MS-PBEl run on Ta3WS6Te2 (P1) finished: D(E) averaged from about 0.4 eV below to about 0.4 eV above EF = 0.492 states/eV per atom
MVS run on monoclinic Y4SiPTe2 (P2/m, monoclinic) finished: D(E) averaged from about 0.4 eV below to about 0.4 eV above EF = 0.264 states/eV per atom
DFT-LDA run on hexagonal Mg3Rh2PdIn3 (P-62m, hexagonal) finished: D(E) averaged from about 0.4 eV below to about 0.4 eV above EF = 0.448 states/eV per atom
GGA-PBEsol run on orthorhombic Mn2CoB2 (Cmmm, orthorhombic), point defect Ni_Mn, 8.33% Ni doping finished: D(E) averaged from about 0.4 eV below to about 0.4 eV above EF = 0.753 states/eV per atom, spin polarisation near the Fermi level = -4.39 %, total magnetization of the cell = 27.63 Bohr magnetons, maximum atom-resolved spin moment = 1.981 Bohr magnetons
GGA-PBEsol run on rhombohedral Hf2TiV2N5 (R3m, rhombohedral), point defect O_N (site 1 of 5), 1 out of 20 finished: D(E) averaged from about 0.4 eV below to about 0.4 eV above EF = 0.471 states/eV per atom, spin polarisation near the Fermi level = 1.17 %, maximum atom-resolved spin moment = 0.851 Bohr magnetons
HSE run on orthorhombic HfIrAl2 (Cmcm, orthorhombic), point defect Ni_Ir, 1 out of 8 finished: D(E) averaged from about 0.4 eV below to about 0.4 eV above EF = 0.310 states/eV per atom
GAM run on tetragonal Zr4AuAs (P4/mcc, tetragonal), point defect Ti_Zr, 1 out of 16 finished: D(E) averaged from about 0.4 eV below to about 0.4 eV above EF = 0.855 states/eV per atom
GFN1-xTB (tight binding) run on trigonal ordered PtSSe0.75Te0.25 (P3m1, trigonal), point defect Ga_Pt (next to 6 Se), 1 out of 12 finished: D(E) averaged from about 0.4 eV below to about 0.4 eV above EF = 0.383 states/eV per atom